Computed values

crystal  space group  system  functional  remark  lattice thermal conductivity κ_L at room temperature in the mass-only approximation for defect scattering [W/(m·K)]  LTC at room temperature with the defect modelled solely by changes in interatomic force constants [W/(m·K)]
3C-SiC  F-43m  Ag on Si's site, neutral, 3 unpaired electrons, 1e20 defects/cm³  HSE06 (partly with r2SCAN force constants) + T-matrix and Boltzmann transport  the same calculation in r2SCAN missed its lab check; leaves out scattering by the defect's spin or reorientation; may not be converged in the phonon mesh; from a small supercell, whose images affect the defect strongly  224  293